DFT results

Formula & Space group & System & Theory & Remark & Substitution energy [eV] \\
\hline
Ti5Ni7 & P-3m1, #164 & Al substitutional on Ni (12-fold site), 1 in every 21 substituted & hybrid DFT (HSE06) & doubtful: it includes the strain energy of another functional's geometry & -0.9 \\
ordered ZnS0.625Se0.375 & Pmm2, #25 & Li substitutional on Zn (site 4 of 5), 1 in every 16 substituted & DFT-PBEsol & - & 0.3 \\
Hf2AsP & R3m & Zr substituting for Hf (site 2 of 2), 1 in 26 & hybrid DFT (HSE06) & - & -0.4 \\
Cs2SrSn2S4 & C2/m, #12 & In substitutional on Sn, 1 in every 6 substituted & PET-OMAD-S (machine-learned potential) & - & 0.1 \\
NbRh & P4/mmm, #123 & vanadium substitutional on Nb, 1 in every 16 substituted & PET-OMat-S (machine-learned potential) & - & 0.1 \\
ordered Sr0.5Ca0.5Ni2Sn & P-6m2, #187 & In substitutional on Sn, 1 in every 8 substituted & BEEF-vdW & doubtful: it includes the strain energy of another functional's geometry & 0.6 \\
ordered In0.2Ga0.8N & Imm2, #44 & Si substitutional on N (next to 2 Ga and 2 In), 1 in every 15 substituted & MACE-MPA-0 (machine-learned potential) & - & 3.5 \\
Zr7C2N5 & P-1 & O substituting for N (site 1 of 3), 1 in 10 & DFT (LDA) & doubtful: it includes the strain energy of another functional's geometry & -1.5 \\
ScPdGa4 & P2_1/m, #11 & Ge substitutional on Ga (5-fold site), 1 in every 16 substituted & hybrid DFT (HSE06) & - & 0.6 \\
ordered Hf0.5Ti0.5Ge0.25Si1.75 & C2, #5 & Zn substitutional on Ge, 1 in every 4 substituted & r2SCAN+D3(BJ) & - & 0.8 \\
Ga2Al5P7 & R3m, #160 & Se substitutional on P (site 5 of 7), 1 in every 21 substituted & N12 & doubtful: it includes the strain energy of another functional's geometry & 0.9 \\
Mg2Rh6C & Fm-3m, #225 & Ge substitutional on C, 1 in every 4 substituted & r2SCAN-L & doubtful: it includes the strain energy of another functional's geometry & 1.6 \\
BaPd2Sb2 & P4/nmm, #129 & Pb substitutional on Sb (4-fold site), 1 in every 12 substituted & r2SCAN+SOC & doubtful: it includes the strain energy of another functional's geometry & 0.4 \\
ScO2 & C2/m, #12 & P substitutional on O (next to 4 Sc), 1 in every 16 substituted & MACE-MPA-0+D3(BJ) (machine-learned potential) & - & 4.5 \\
rock-salt ScSe & Fm-3m, #225 & In substitutional on Sc, 1 in every 16 substituted & PET-OMat-S (machine-learned potential) & - & 2.6 \\
Ti4GaN2 & Cmcm, #63 & Cd substitutional on Ga, 1 in every 6 substituted & SevenNet-0 (machine-learned potential) & - & 1.6 \\